At the r2SCAN meta-GGA level, orthorhombic La$_{3}$Ag$_{3}$Ga$_{2}$ [Cmcm, No. 63] shows an optical absorption per unit volume of a small spherical particle in water between 400 and 700 nm of 25 μm²/μm³ and an optical absorption per unit volume of a small spherical particle in water between 700 and 1350 nm of 5.7 μm²/μm³.
At the r2SCAN+rVV10 level, monoclinic K$_{2}$Th$_{2}$SnTe$_{6}$ [C2/m, No. 12] shows a magnitude of C$_{Q}$(Th) of 349 MHz, a highest Th NQR frequency of 104 MHz, a Sn-site V$_{zz}$ of -3.03 ×10²¹ V/m² and a quadrupole asymmetry parameter for tin of 0.35.
At the r2SCAN meta-GGA level, orthorhombic Rh$_{2}$B [Pnnm, No. 58] shows an elastic stiffness constant C$_{11}$ of 325 GPa, an elastic stiffness constant C$_{12}$ of 206 GPa, an elastic stiffness constant C$_{13}$ of 237 GPa, an elastic stiffness constant C$_{22}$ of 387 GPa, an elastic stiffness constant C$_{23}$ of 195 GPa and an elastic stiffness constant C$_{33}$ of 303 GPa.
At the r2SCAN meta-GGA level, hexagonal ScZr$_{5}$Al$_{3}$ [P6$_{3}$/mcm, No. 193] shows a first-neighbor distance r(Zr–Al) of 2.81 angstrom, a shortest Sc–Sc distance of 2.97 angstrom and a shortest Zr–Zr distance of 2.97 angstrom.
According to r2SCAN+rVV10, monoclinic AuBrF$_{2}$ [C2/m, No. 12] has an electron m* (∥ b) of 0.55 m_e, an electron effective mass along a direction 25° from [101] of 0.59 m_e and an electron effective mass along a direction 3° from [10$\bar{1}$] of 15 m_e.
According to r2SCAN meta-GGA, the 99Ru Mössbauer spectrum of LiNbRuSn [F-43m] has an isomer shift at Ru nuclei with respect to a metallic Ru absorber of -0.22 mm/s and a Mössbauer quadrupole coupling of ruthenium of 0.00 mm/s.
At the r2SCAN meta-GGA level, Sr2Pb2SmCu3O8 [P4/mmm, #123] shows an electron effective mass m$_{n}$* (density of states) of 1.5 m_e, an effective conduction band density of states (300 K) of 4.4e+19 cm⁻³, a spacing of the two lowest conduction bands in the spin channel of the CBM of 0.00 eV, an effective hole mass of 0.60 m_e, a density-of-states mass m$_{d}$* for holes of 2.7 m_e and a valence band effective density of states N$_{v}$ at 300 K of 1.1e+20 cm⁻³.
According to r2SCAN meta-GGA, tetragonal ZnAl$_{8}$ [I4/mmm, No. 139] has a Drude plasma energy ħΩ_p of 10.65 eV, a root-mean-square Fermi velocity of 14.6 ×10⁵ m/s, a ρ$_{0}$ × λ of 6.68 ×10⁻¹⁶ Ω m², a smallest intraband plasma frequency of 10.51 eV, a max. plasma freq. of 10.92 eV and a ρ × λ (best axis) of 6.31 ×10⁻¹⁶ Ω m².
According to r2SCAN+rVV10, monoclinic Ba$_{8}$P$_{5}$ [C2/m, No. 12] has an electronic DOS at the Fermi energy of 0.21 per eV per atom.
At the r2SCAN meta-GGA level, YRh4GaSn2 [R-3m] shows a real permittivity ε′ at 633 nm of -0.06 and an imaginary permittivity ε″ at 633 nm of 14.
At the r2SCAN meta-GGA level, Ti2Ag5 [I4/mmm] shows a formation energy per atom of -0.03 eV per atom.
According to r2SCAN meta-GGA, cubic VCrMnIr [F$\bar{4}$3m, No. 216] has a V 3d partial density of states at the Fermi level per eV per V atom of 0.84, a Cr 3d partial density of states at the Fermi level per eV per Cr atom of 0.68, a Mn 3d partial density of states at the Fermi level per eV per Mn atom of 0.20 and an Ir 5d partial density of states at the Fermi level per eV per Ir atom of 0.45.
At the r2SCAN meta-GGA level, orthorhombic Sc$_{4}$AuGeC [Cmcm, No. 63] shows an imaginary dielectric function ε$_{2}$ (interband only) at 0.5 eV of 18, an imaginary dielectric function ε$_{2}$ (interband only) at 0.75 eV of 17, an imaginary dielectric function ε$_{2}$ (interband only) at 1 eV of 20, an imaginary dielectric function ε$_{2}$ (interband only) at 1.25 eV of 21, an imaginary dielectric function ε$_{2}$ (interband only) at 1.5 eV of 16 and an imaginary dielectric function ε$_{2}$ (interband only) at 2 eV of 18.
According to r2SCAN meta-GGA, monoclinic Ce$_{2}$UAs$_{2}$N$_{2}$ [C2/m, No. 12] has a magnitude of C$_{Q}$(N) of 0.425 MHz and a highest N NQR frequency of 0.364 MHz.
According to r2SCAN+rVV10, Tl3HoSc2Te6 [C2/m] (remark: 4f levels left out) has a calculated minimum direct energy gap of 0.80 eV.
At the r2SCAN meta-GGA level, HfNiRuGa [F-43m] shows a magnetic polarization J of 0.12 T and a DOS spin polarization at E$_{F}$ of -17 %.